With RPBE//rev-vdW-DF2, we obtain for the reaction Rh(Me-amd)(CO)2* + H* → Rh(CO)2* + HMe-amd* on Al/Rh-terminated RhAl(110) (HMe-amd: N,N'-dimethylacetamidine, Me-amd: N,N'-dimethylacetamidinate) (remark: the saddle is only one stage's, and another may be higher; DFT didn't follow the whole path) an activation barrier from reactants adsorbed at infinite separation of 1.06 eV.
With r2SCAN+rVV10, we obtain for a zero-bias junction of w-Al₀.₆₇Sc₀.₃₃N(0001) with Ti-terminated TiN(111) on both sides (12 cation layers thick, ordered alloy with zigzag minority-cation chains, rocksalt TiN strained to match the film, abrupt interfaces, single domain, layers numbered from the interface the polarization points away from) (remark: not checked against measurements; the electrode is strained by up to 5.6%) a cation ⟨q_Bader⟩ in cation layer 1 of 2.15 e, a cation ⟨q_Bader⟩ in cation layer 2 of 2.23 e, a cation ⟨q_Bader⟩ in cation layer 3 of 2.23 e, a cation ⟨q_Bader⟩ in cation layer 4 of 2.23 e, a cation ⟨q_Bader⟩ in cation layer 5 of 2.23 e and a cation ⟨q_Bader⟩ in cation layer 6 of 2.23 e.
With DD-r2SCAN, we obtain for the Hf_Mg defect in cubic MgO (Fm-3m) (lowest formation energy configuration for each q) (remark: not checked against measurements) an Ω_rel for q = +2 with EF at the valence-band maximum of 9.7 Å³, a relaxation volume ΔV_rel of the +2 charge state, Fermi energy at the conduction band edge of 30.5 Å³, a gradient of formation energy against tensile biaxial strain, (001) plane, charge +2, p-type limit (EF at VBM) of -154 meV/% and a strain coefficient of the formation energy for uniaxial stress along [110], tension positive, charge state q = +2, EF = VBM of -72 meV/%.
With r2SCAN+rVV10, we obtain for HfO₂ in the tetragonal P42/nmc phase with 6.25% anion-site N substitution and compensating vacancies on 3.12% of the O sites (Hf₃₂O₅₈N₄ supercell, cell shape and volume relaxed to zero stress) (remark: not checked against measurements; the tetragonal cell is distorted, and is tetragonal only on average) an arithmetic mean of the Voigt and Reuss bulk moduli of 210 GPa and a polycrystalline shear modulus in the Hill approximation of 74 GPa.
With r2SCAN, we obtain for an In atom (bonded to 5 O; 3.08 Å from the defect) at interstitial H (charge -1; as H on metal; nearest metals In at 1.8 Å, In at 2.2 Å, In at 2.5 Å, In at 3.0 Å and In at 3.1 Å) in amorphous InGaO_x (In/Ga = 3/1) (remark: not checked against measurements; a learned potential made the glass; usually not the lowest form at this charge; without the cell's charged background, about 0.2 eV higher per unit of positive charge; with the core hole its sign may differ) an In 1s XPS binding energy shift (initial-state approximation) referenced to the mean of all In sites in the defect-free film of 0.09 eV and a ΔEB(In 1s, initial state) with respect to the same site in the defect-free cell of 0.06 eV.
With rev-vdW-DF2, we obtain for Ru(EtCp)2 adsorbed on Ru(0001) precovered with 7.5 NH per nm² (1.59 nm² surface supercell) a net QTAIM charge on the adsorbate of -0.05 e, an adsorption-induced work function change of 0.07 eV and a wavenumber of the stiffest harmonic adsorbate mode of 3141 1/cm.
Calculations on the germanium–strontium neutral-atom pair in isolation (lowest electronic state found, classical scattering, repulsive part of the potential, vs. center-of-mass energy) with scalar-relativistic Hartree-Fock (remark: not checked against measurements) yield a transport cross section at 100 eV of 4.54 Å², a transport cross section at 300 eV of 2.69 Å², a transport cross section at 1000 eV of 1.44 Å² and a transport cross section at 3000 eV of 0.758 Å².
With ωB97M-V//ωB97X-D3(BJ), we obtain for the gas-phase dissociative ionization e⁻ + Ru(Me-amd)(CO)2 → Ru(Me-amd)(CO)⁺ + CO + 2 e⁻ (Me-amd: N,N'-dimethylacetamidinato) (remark: not checked against measurements; far from the other functionals) a thermodynamic threshold energy at 0 K of 8.57 eV.
Calculations on one Mg atom on free-standing graphene with a six-atom hole (one ring) whose 6 rim atoms each carry one F with HSE06+rVV10 on r2SCAN+rVV10 geometries (remark: the same calculation in r2SCAN+rVV10 missed its lab check; a lower state that displaces an atom of the sheet isn't counted) yield an adsorption energy at the most stable site, relative to the isolated atom (positive = bound) of 0.80 eV and an energy of the lowest-energy site referenced to the adatom on the pristine sheet of -0.63 eV.
With LAK on r2SCAN geometries, we obtain for an O atom (bonded to 4 Ga; to 3 Ga without the defect; 3.78 Å from the defect) at interstitial H (charge -1; as a hydroxyl; nearest metals Ga at 2.2 Å, Ga at 2.7 Å, Ga at 3.0 Å, Ga at 3.2 Å and Ga at 3.3 Å) in amorphous Ga2O3 (remark: such values missed their lab check; a learned potential made the glass; metals trap two of the electrons, and in HSE06 such forms are almost never as stable as charge +1; includes a lasting rearrangement of the glass) a ¹⁷O C_Q of 3.81 MHz.
With ωB97X-D3(BJ), we obtain for gaseous EtCOMe (name: 2-butanone) an algebraically smallest Hirshfeld charge of an individual CH₃ moiety of 0.02 e, a most positive stockholder (Hirshfeld) charge on a single CH₃ moiety of 0.06 e, a Hirshfeld charge of the CH₂ group of 0.03 e, a Hirshfeld atomic charge of the C with no bonds to H of 0.15 e and a Hirshfeld charge on O of -0.26 e.
With transition-state theory on r2SCAN+rVV10, we obtain for tricarbonyl(cycloheptatriene)molybdenum adsorbed on a full inhibitor layer of (dimethylamino)trimethylsilane (bound by SiMe3(NMe2) → SiC5H14N* + ½ H2; 2.0 per nm²), less one molecule per cell, on bare tungsten(110) (1.48 nm² surface unit cell) (remark: not checked against measurements; the adsorbed molecule has taken so much charge that it has all but reacted; with estimated vibrations) an Arrhenius parameter Ea of molecular desorption at 250 °C of 6.14 eV, a log10 of the pre-exponential factor for molecular desorption in s⁻¹ at 250 °C of 21.6, a common logarithm of k_des in s⁻¹ for the molecularly adsorbed species leaving intact at 150 °C of -51.6, a common logarithm of k_des in s⁻¹ for the molecularly adsorbed species leaving intact at 250 °C of -37.6 and a common logarithm of k_des in s⁻¹ for the molecularly adsorbed species leaving intact at 350 °C of -28.1.
With r2SCAN-D4//ωB97X-D3(BJ), we obtain for the gas-phase ion-pair formation e⁻ + BH2(NHMe) → BH2⁻ + NHMe⁺ (rearranged) + e⁻ (remark: not checked against measurements; a ground state's spin is unsure) a thermodynamic threshold energy at 0 K of 11.26 eV.
With harmonic transition-state theory on optB88-vdW//rev-vdW-DF2, we obtain for Al(CH₂CHCH₂)(C₂H₅)₂* dissociation into Al(C₂H₅)₂* and CH₂CHCH₂* on the Al/Ni-terminated NiAl(110) surface (remark: the same calculation in rev-vdW-DF2 missed its lab check on barriers) a log10 of the forward rate constant in s⁻¹ at 200 °C of 11.0, a log10 of the forward rate constant in s⁻¹ at 300 °C of 11.4, a log10 of the forward rate constant in s⁻¹ at 400 °C of 11.6, a log10 of the reverse rate constant in s⁻¹ at 300 °C, per site at unit coverages of 9.0 and a base-10 logarithm of the reactive sticking coefficient at 300 °C of 0.0.
Calculations on an O atom (neighbours Ga at 1.79 Å (which has 3 O), Zn at 1.93 Å (5 O), Zn at 2.06 Å (6 O); 2.81 Å from the defect) at an O vacancy (charge +1; the missing O was bonded to 1 In, 1 Ga and 2 Zn; nearest metals Ga at 1.9 Å, Zn at 2.2 Å, Zn at 2.3 Å, In at 2.4 Å and Zn at 3.3 Å) in amorphous InGaZnO4 with LAK on r2SCAN geometries (remark: not checked against measurements; a learned potential made the glass; it may ionize in a larger cell; this form is never the stable one in HSE06) yield an A_iso(¹⁷O) of -42.2 MHz, a ¹⁷O hyperfine principal value (smallest in magnitude) of -33.0 MHz, an oxygen-17 principal hyperfine parameter A of intermediate magnitude of -33.3 MHz and a principal ¹⁷O hyperfine coupling constant of largest magnitude of -60.3 MHz.
Calculations on the Li_Ga defect in wurtzite GaN (total magnetic moment 2 μB for q = 0 and 1 μB for q = -1) with r2SCAN (remark: such energies were too low in their lab check) yield a vertical emission energy for radiative electron capture at charge state 0 of 1.85 eV and a vertical excitation energy from the VBM to the defect level, initial charge state 0 of 0.52 eV.
With r2SCAN, we obtain for ruthenium in place of an tungsten atom in amorphous W₃₆Si₁₄N₅₀ (average over sites) (remark: not checked against measurements; a learned potential made the glass; some hops don't start from their lowest state; only 2 sites gave a value; sites were chosen for an easy hop of the host's atom) an activation energy of the vacancy hop relative to that of W itself (difference in barriers minus vacancy binding) of -0.05 eV.
With r2SCAN on r2SCAN+rVV10 geometries, we obtain for a free-standing (001) film of 4 cation layers cut from polar orthorhombic (Pca21) Hf0.5Zr0.5O2 (polar axis c, Hf and Zr in alternate planes, with 2 H2O taken up on each face and 1 × (H⁺ taken off on the positive face and H⁺ added on the negative face) per 26 Å² cell) (remark: not checked against measurements) a surface energy γ (mean of both faces, relative to the crystal and free H2O at 0 K) of -0.23 J m⁻², a ΔE vs. bulk m-phase (P21/c) and free H₂O at 0 K of -40.7 meV per cation and a parent bulk phase energy with the monoclinic (P21/c) bulk set to zero of 55.3 meV per cation.
Calculations on the reactant complex of the gas-phase abstraction Pt(CH3)2(cod) + OH → Pt(CH2)(CH3)(cod) + H2O (doublet; cod: 1,5-cyclooctadiene) with PW6B95-D3(BJ)//ωB97X-D3(BJ) (remark: not checked against measurements) yield a relative enthalpy ΔH at 298 K (isolated reactants taken as zero) of -89.6 kJ/mol.
With r2SCAN-D4/SMD//B3LYP-D4, we obtain for the aqueous cleavage of the Si-O bond of Si(NH2)2(OH)-OSiH3 (a cluster model of silicon oxynitride) by H3PO4 (3 further explicit waters, etchant at 1 mol/L, associative path) (remark: this method missed its lab check) a relative Gibbs energy of intermediate 3 (adduct, 25 °C, separated reactants = 0) of -52.3 kJ/mol, a ΔG_IM4 relative to the sum of the isolated reactants (adduct, T = 25 °C) of -12.3 kJ/mol, a relative Gibbs energy of transition state 5 (Si–O scission, 25 °C, separated reactants = 0) of 9.6 kJ/mol and a free energy of the product complex with respect to the isolated reactants at 25 °C of -6.6 kJ/mol.
With optB88-vdW//rev-vdW-DF2, we obtain for CCC_ads on molybdenum (110) (remark: the same calculation in rev-vdW-DF2 missed its lab check) a formation energy (reference species: CH₄(g), H₂(g)) of 3.34 eV.
Calculations on the reaction O-Hf(NEtMe)3* + iPrOH → O-Hf(NEtMe)2(OiPr)* + HNEtMe (co-reactant's ligand exchange; following O-H* + Hf(NEtMe)4 → O-Hf(NEtMe)3* + HNEtMe; the grafted Hf is bonded to one O and one OH of the surface) on α-cristobalite SiO2(101) with 4.9 single silanols per nm² (1.63 nm² cell) with r2SCAN+rVV10 (remark: not checked against measurements) yield an adsorption energy of the reactant before it reacts (negative values mean binding) of -1.02 eV, a net reaction energy including product desorption, from separated reactants to separated products of -0.47 eV, a ΔE_rxn from the separated reactants to the separated products, at the most favourable site found of -0.83 eV, an energy of the adsorbed products relative to the separated reactants, before desorption of -1.14 eV and an energy required to desorb the gaseous product of 0.67 eV.
With optB88-vdW//rev-vdW-DF2, we obtain for the reaction MoO2Br2(g) + 5 SiH2I2(g) → MoSi2(s) + SiBr2(g) + 2 SiO(g) + 5 H2(g) + 5 I2(g) (remark: this method missed its lab check, putting depositions too far uphill) a reaction energy (electronic) of 8.39 eV, a Gibbs free energy of reaction at 200 °C and 1 bar partial pressure of each gas of 4.25 eV, a Gibbs free energy of reaction at 300 °C and 1 bar partial pressure of each gas of 3.46 eV and a Gibbs free energy of reaction at 400 °C and 1 bar partial pressure of each gas of 2.67 eV.
Calculations on the reaction Ta(NMe2)5 → Ta(NMe2)4* + NMe2* (Ta(NMe2)5 = pentakis(dimethylamido)tantalum) at a full inhibitor layer of acetic acid (bound by AcOH → C2H3O2* + ½ H2; 6.7 per nm²) on bare Cu(111) (1.48 nm² cell) with rev-vdW-DF2//r2SCAN+rVV10 (remark: not checked against measurements; a surface atom is drawn up, over an unknown barrier; from a constrained structure, not a true saddle; the inhibitors move aside, over an unknown barrier) yield an apparent activation energy relative to the separated reactants of 1.79 eV, a ΔE‡ (from the adsorbed state) of 2.29 eV and a transition-state energy difference between the inhibited and uninhibited surfaces (inhibited − uninhibited, each at its best site) of 1.43 eV.